PET-OMat-S (machine-learned potential) run on Al1 Ni1 Ti2 (I4/mmm), neutral aluminum-on-nickel antisite, 32-atom host supercell, chemical potentials taken from the elemental phases finished: formation energy = 0.64 eV
r2SCAN meta-GGA run on Zr3W3N4 (C2), (100) surface, 15.7 Å film finished: work function = 3.30 eV
GGA-PBEsol run on BaCd2 (Imma), Sr substituting for Ba, 1 in 8 finished: substitution energy = 0.02 eV
HSEsol run on Au1 Pd1 Sn2 Sr1 (100) surface (P4/nmm), 7.0-Å-thick slab finished: work function = 3.85 eV
PET-OMat-S (machine-learned potential) run on Co1 Ni1 Sn4 (R-3m) finished: bulk modulus = 84 GPa
HSE06 hybrid DFT run on Hf2 Si2 Ta1 (P4/mbm) (remark: doubtful: it includes the strain energy of another functional's geometry) finished: formation energy = -0.88 eV/atom
r2SCAN meta-GGA run on ThCr2Si2-type SrCo2Si2 (100) surface, 7.8-Å-thick slab finished: surface energy = 1.54 J/m2
r2SCAN meta-GGA run on Ru6 V5 Zn1 (010) surface (Cmmm), 12.6-Å-thick slab finished: surface energy = 2.85 J/m2
HSE06 hybrid DFT run on Co1 Ir2 Ru1 (100) surface (I4/mmm), 3.7-Å-thick slab finished: density of states within about 0.2 eV of the Fermi level = 0.591 states/eV per atom, spin polarisation near the Fermi level = 13.31 %, largest spin moment on one atom = 2.225 μB
SCAN run on CsLi3Ta2Nb2S12 (C2/m) (remark: doubtful: it includes the strain energy of another functional's geometry) finished: formation energy = -1.11 eV/atom
GGA-PBEsol run on Al2 Pd1 Ti3, (100)-oriented slab, film thickness ca. 10 Å, Miller indices {110} in the underlying tetragonal lattice, Ga substitution at the outermost Al positions finished: mean distance to the nearest neighbour = 2.646 Å, height between the outermost atoms = 7.585 Å, distance from a replaced site to the nearest atom of the rest of the film = 2.662 Å
HSE06 hybrid DFT run on Fr1 Ga1 S2 (001) surface (C2/c), 8.2-Å-thick slab finished: calculated smallest direct gap = 3.610 eV
r2SCAN+D3(BJ) run on MnV2S6 (C2/m), sheet, 1 layer (remark: doubtful) finished: work function = 5.57 eV
HSE06 hybrid DFT run on Al1 As2 B4 P1 Sb2 (Imm2) (remark: doubtful: it includes the strain energy of another functional's geometry) finished: formation energy = 0.07 eV/atom
r2SCAN meta-GGA run on Mo3 Ta1 (P4/mmm), molybdenum-site vanadium (site 1 of 4), 1 out of 24 finished: density of states within about 0.4 eV of the Fermi level = 0.541 states/eV per atom
r2SCAN meta-GGA run on Cd1 Cu2 Sn1 Te4 (I-42m), cadmium-site gallium, 1 out of 4 (remark: doubtful) finished: substitution energy = 0.61 eV
r2SCAN+D3(BJ) run on Hf2 Se10 Sn2 Ta1 (C2/m), neutral tin self-interstitial, simulation box of 45 atoms (remark: doubtful: the cells may differ in a second way, such as a distortion that only some of them made, so their differences needn't come from the stated change) finished: density of states within about 0.4 eV of the Fermi level = 0.213 states/eV per atom
r2SCAN+D4 run on AgInS2 (Pmn21), (100) surface, 6.2 Å film finished: ionization potential = 5.92 eV
HSE12 run on Si4 Ti3 Zr2 (P21/c), silicon-site germanium (next to 1 Si, 5 Ti and 3 Zr), 1 out of 16 finished: density of states within about 0.4 eV of the Fermi level = 0.409 states/eV per atom
optB88-vdW run on O2 Sn1 (P-3m1), two-dimensional crystal, 3-layer stack finished: electron effective mass = 0.28 m_e
HSE06 hybrid DFT run on IrNiGe2 (Pmc21), neutral Ge vacancy (next to 2 Ge, 2 Ir and 4 Ni), 32-atom cell, from the pure elements (remark: doubtful: it includes the strain energy of another functional's geometry) finished: formation energy = 3.19 eV
GGA-PBEsol run on Au8 Ba1 Cu4 (C2/m) (remark: doubtful) finished: density of states within about 0.4 eV of the Fermi level = 0.259 states/eV per atom
HSE06+D3(BJ) run on VPtS4 (C2/m), neutral S vacancy (next to 2 Pt and 1 V), 36-atom cell, from the pure elements (remark: doubtful: it includes the strain energy of another functional's geometry) finished: formation energy = 1.64 eV
GGA-PBEsol run on Co1 Pt4, (10-11)-oriented slab, slab thickness ca. 7 Å, Miller indices {733} in the underlying cubic lattice, Pd substitution at the outermost Pt positions finished: mean distance to the nearest neighbour = 2.579 Å, height between the outermost atoms = 6.624 Å, distance from a replaced site to the nearest atom of the rest of the film = 2.552 Å